Computed values

* Fm-3m Rh(110) on F-43m ZnS(110): r²SCAN+rVV10 (remark: this method failed a lab check: work of separation) work of separation (WoS) 2.38 J m⁻²
* ScPt₃ (100) on a MgO (100) substrate: r²SCAN+rVV10 with HSE06 band edges (remark: this method failed a lab check: a barrier's change between two metals on one substrate) n-type SBH 4.23 eV, p-type SBH 2.47 eV
* Cr(110) on HfO2(001) (baddeleyite structure): r²SCAN+rVV10 (remark: this method failed a lab check: a work of adhesion's change between two substrates) contact angle θ 108 deg
* RbSmSe₂ (101̄4) on a RbHoSe₂ (101̄4) substrate: r²SCAN+rVV10 work of separation (WoS) 0.923 J m⁻², minimum interfacial distance 2.88 angstrom, interface dipole -0.00115 eV
* Ca (100) on a Re (0001) substrate: r²SCAN+rVV10 work of separation (WoS) 2.20 J m⁻², minimum interfacial distance 2.83 angstrom, contact potential difference -2.22 eV
* Fm-3m TiN(100) on F-43m BN(100), fit 2: r²SCAN+rVV10 minimum interfacial distance 1.92 angstrom, interface dipole -4.24 eV
* Ru (101̄0) on a PtSn (101̄0) substrate: r²SCAN+rVV10 work of separation (WoS) 3.42 J m⁻², minimum interfacial distance 2.68 angstrom, contact potential difference 0.302 eV
* Fd-3m Ge(111) on P-3m1 Pr2O3(0001): r²SCAN+rVV10 with HSE06 band edges (remark: 4f levels left out) barrier height for holes going from Ge to Pr₂O₃ 1.87 eV, barrier height for electrons going from Pr₂O₃ to Ge -2.65 eV
* Th (110) on a MgSiN₂ (010) substrate: r²SCAN+rVV10 with HSE06 band edges (remark: this method failed a lab check: a barrier's change between two metals on one substrate) n-type SBH 2.49 eV, p-type SBH 3.10 eV
* P42/mnm ZnF2(101) on R-3m LiRhO2(10-14): r²SCAN+rVV10 with HSE06 band edges barrier height for holes going from ZnF₂ to LiRhO₂ -3.52 eV, barrier height for electrons going from LiRhO₂ to ZnF₂ -0.750 eV
* CaCo₂O₄ (P2₁/m): hybrid DFT (HSE06) theoretical E_gap 4.08 eV
* WSe₂ (0001) on a hexagonal BN (0001) substrate: r²SCAN+rVV10 work of separation (WoS) 0.349 J m⁻², minimum interfacial distance 3.48 angstrom, interface dipole 0.220 eV
* Ca (100) on a Nb₃Ge (100) substrate: r²SCAN+rVV10 work of separation (WoS) 2.02 J m⁻², minimum interfacial distance 2.99 angstrom, contact potential difference -1.22 eV
* I41/a SrWO4(112) on C2/c LaNbO4(22-1), fit 2: r²SCAN+rVV10 with HSE06 band edges barrier height for holes going from SrWO₄ to LaNbO₄ -0.705 eV, barrier height for electrons going from LaNbO₄ to SrWO₄ -0.0168 eV
* Pm-3m ScPd3(110) on Pmc21 AlGaN2(100) [wurtzite (11-20)], fit 2: r²SCAN+rVV10 (remark: this method failed a lab check: work of separation) work of separation (WoS) 2.37 J m⁻²
* Pt (111) on a TiGe₂ (001) substrate, lattice match 3: r²SCAN+rVV10 work of separation (WoS) 4.78 J m⁻², minimum interfacial distance 2.51 angstrom, contact potential difference 1.84 eV
* P6/mmm LaGa2(0001) on Fm-3m SrF2(111): r²SCAN+rVV10 minimum interfacial distance 2.53 angstrom, interface dipole 1.80 eV
* NaCl (110) on a Ga₂AsP (100) [zincblende (110)] substrate, lattice match 2: r²SCAN+rVV10 work of separation (WoS) 0.766 J m⁻², minimum interfacial distance 2.51 angstrom, interface dipole -1.51 eV
* Au (100) on an Ag₂GeS₃ (110) substrate: r²SCAN+rVV10 minimum interfacial distance 2.41 angstrom, interface dipole -0.311 eV
* Ti3P (Pnma), (301) surface: DFT (PBEsol) vacuum work function 3.69 eV
* Fm-3m Pt(100) on P4/mmm MnPt(001), fit 2: r²SCAN+rVV10 work of separation (WoS) 6.03 J m⁻², minimum interfacial distance 2.66 angstrom, contact potential difference 1.29 eV
* Pt₃Sn (111)/SrO-ended SrTiO₃ (001) (cubic perovskite structure) interface: r²SCAN+rVV10 (remark: this method failed a lab check: a work of adhesion's change between two substrates) interfacial cleavage energy 1.06 J m⁻², adhesion work (no more than twice the surface energy of the metal) 1.06 J m⁻², contact angle θ 112 deg
* interface of InₓGa₁₋ₓAs (x = 0.25) with AlₓGa₁₋ₓAs (x = 0.0625), (001) orientation, at the in-plane lattice constant of GaAs: HSE06 + SOC barrier height for electrons going from In₀.₂₅Ga₀.₇₅As to Al₀.₀₆₂₅Ga₀.₉₃₇₅As 0.278 eV, barrier height for holes going from In₀.₂₅Ga₀.₇₅As to Al₀.₀₆₂₅Ga₀.₉₃₇₅As 0.146 eV, theoretical energy gap of In₀.₂₅Ga₀.₇₅As 0.950 eV, theoretical energy gap of Al₀.₀₆₂₅Ga₀.₉₃₇₅As 1.37 eV
* L12 Ni₃Ge: DFT (r2SCAN) magnetic moment per atom 0.00 μB per atom
* SiO₂ (100) (I4̄2d) on a Ba₃SiO₅ (112) substrate: r²SCAN+rVV10 work of separation (WoS) 0.693 J m⁻², minimum interfacial distance 1.59 angstrom, interface dipole 1.29 eV
* monolayer SnS₂/TiN (100) interface: r²SCAN+rVV10 unrelaxed work of separation W_sep 1.13 J m⁻², monolayer–substrate separation 2.70 angstrom, WF of the contact 2.90 eV, vacuum level shift on adding the 2D layer 2.16 eV
* interface of β-(AlₓGa₁₋ₓ)₂O₃ (x = 0.125) with β-AlGaO₃, (010) orientation, at the in-plane lattice constant of β-Al₀.₅Ga₁.₅O₃: a dielectric-dependent hybrid + SOC barrier height for electrons going from β-Al₀.₂₅Ga₁.₇₅O₃ to β-AlGaO₃ 0.853 eV, theoretical energy gap of β-Al₀.₂₅Ga₁.₇₅O₃ 5.38 eV, theoretical energy gap of β-AlGaO₃ 6.26 eV
* barium tetrafluoroborate (Ba(BF₄)₂) (Pnn2): DFT (r2SCAN) magnetic moment per atom 0.00 μB per atom
* Cmcm TiSi2(010) on Pmc21 AlGaN2(010) [wurtzite (10-10)]: r²SCAN+rVV10 (remark: this method failed a lab check: work of separation) work of separation (WoS) 2.55 J m⁻²
* interface of Ge₁₋ₓSnₓ (x = 0.125) with Si₀.₂₁₈₇₅Ge₀.₆₅₆₂₅Sn₀.₁₂₅, (001) orientation, at the in-plane lattice constant of Ge₀.₈₉₅Sn₀.₁₀₅: HSE06 + SOC barrier height for electrons going from Ge₀.₈₇₅Sn₀.₁₂₅ to Si₀.₂₁₈₇₅Ge₀.₆₅₆₂₅Sn₀.₁₂₅ 0.270 eV, barrier height for holes going from Ge₀.₈₇₅Sn₀.₁₂₅ to Si₀.₂₁₈₇₅Ge₀.₆₅₆₂₅Sn₀.₁₂₅ 0.136 eV, theoretical energy gap of Ge₀.₈₇₅Sn₀.₁₂₅ 0.278 eV, theoretical energy gap of Si₀.₂₁₈₇₅Ge₀.₆₅₆₂₅Sn₀.₁₂₅ 0.684 eV
* Hf₂ReAl (Fm3̄m): DFT (r2SCAN) bulk modulus 170 GPa
* RuB₂ (001) on a SnO₂ (101) substrate: r²SCAN+rVV10 with HSE06 band edges (remark: this method failed a lab check: a barrier's change between two metals on one substrate) n-type SBH -0.150 eV, p-type SBH 3.00 eV